Simulation summary

B2 TaRu, pressurized to 1.5 GPa by LAK → electronic density of states near the Fermi level (within about 0.2 eV) 1.522 states/eV per atom, average Fermi velocity 3.389 10⁵ m/s